Simulation summary

CoIr2 (101) [I4/mmm], 10.3-Å-thick slab by DFT (PBEsol) => density of states within about 0.2 eV of the Fermi level 1.380 states/eV per atom, spin polarisation near the Fermi level -10.45 %, largest spin moment on one atom 1.367 μB
Hf3CSb (100) [Cmcm], 3.5-Å-thick slab by MS0 => density of states within about 0.2 eV of the Fermi level 0.720 states/eV per atom